First-principles data

| Formula | Case | Functional | Remark | Minimum first-layer–substrate N distance [Å] |
|---|---|---|---|---|
| pseudomorphically strained Mg thin film on an adsorbate-free cubic TaN(100) substrate | film thickness of 3 monolayers | r²SCAN+rVV10 | includes a change of the substrate itself; a soft, vacancy-free slab, unlike the real crystal | 2.43 |